SnO<sub>2</sub> (tin dioxide) (#152), (0001)-oriented surface, 6.3 Å film / PBEsol / ionisation energy 7.79 eV; vs measured: SnO2 (P42/mnm): ionisation energy = 7.9 eV
AgCuS (silver copper sulfide) (#63), (010)-oriented surface, 6.8 Å film / LAK / ionisation energy 5.04 eV
MgO<sub>3</sub>Zn<sub>2</sub> (#44), (010)-oriented surface, 9.7 Å film / HSE06@PBE / ionisation energy 7.66 eV
ordered Sn<sub>0.25</sub>Ge<sub>0.75</sub> (#160), (11-20)-oriented surface, 4.2 Å film, hydrogen-capped / PBE+D3(BJ) / ionisation energy 4.80 eV
P<sub>4</sub>Sr<sub>3</sub> (#43), (010)-oriented surface, 8.6 Å film / optB88-vdW / ionisation energy 3.38 eV
CdS (cadmium sulphide) (#194), (11-20)-oriented surface, 7.6 Å film / r2SCAN+D3(BJ) / ionisation energy 6.51 eV; vs measured: CdS (P63mc): ionisation energy = 7.21 eV
CaV2O6 (C2/m), (110) surface, 10.4 Å film / PBEsol / ionisation energy 7.28 eV
BiIn<sub>2</sub>Sb (#160), (11-20)-oriented surface, 4.8 Å film / PW91 / ionisation energy 4.47 eV
ordered Sc<sub>0.5</sub>Al<sub>0.5</sub>N (#123), (110)-oriented surface, 17.2 Å film / PBEsol / ionisation energy 3.66 eV
ordered Mg<sub>0.5</sub>Zn<sub>0.5</sub>O (#187), (11-20)-oriented surface, 7.0 Å film / PBE / ionisation energy 4.89 eV
B1 barium selenide, (110)-oriented surface, 11.6 Å film / PBEsol / ionisation energy 3.79 eV; vs measured: BaSe (cubic, Fm-3m): ionisation energy = 4.7 eV (298 K, photoelectric threshold)
r-boron nitride (#160), freestanding sheet, 3 layers / PBE0@PBE (remark: doubtful) / ionisation energy 6.79 eV
Al2PAs (R3m), (11-20) surface, 3.9 Å film / r2SCAN / ionisation energy 6.09 eV
AlGeNa<sub>3</sub>Se (#46), (010)-oriented surface, 20.6 Å film / HSE06@PBE / ionisation energy 2.86 eV
CdI2-type MgBr2 (P-3m1), sheet, 1 layer / PBE+D3(BJ) / ionisation energy 7.33 eV
Al<sub>2</sub>InP<sub>3</sub> (#36), (100)-oriented surface, 12.0 Å film / PBE+D3(BJ) / ionisation energy 5.72 eV
ClMg<sub>2</sub>P (#187), (11-20)-oriented surface, 11.2 Å film / LDA / ionisation energy 5.16 eV
ordered Ge<sub>0.25</sub>Si<sub>0.75</sub> (#160), (11-20)-oriented surface, 7.8 Å film, hydrogen-capped / PBE / ionisation energy 4.66 eV
SiS2 (P21/c), sheet, 2 layers / SCAN / ionisation energy 6.75 eV
CdH<sub>2</sub>O<sub>2</sub> (#164), freestanding sheet, 1 layer / HSE06@PBE / ionisation energy 5.78 eV
monoclinic ZrO2 (P21/c), (010) surface, 10.4 Å film / PBE / ionisation energy 3.61 eV
cubic sodium thioantimonate, (001)-oriented surface, 10.7 Å film / PBEsol / ionisation energy 6.20 eV
HfO<sub>4</sub>Sn (#11), (100)-oriented surface, 11.3 Å film / r2SCAN / ionisation energy 7.20 eV
AlInO<sub>4</sub>Zn (#160), (11-20)-oriented surface, 8.2 Å film / r2SCAN / ionisation energy 6.23 eV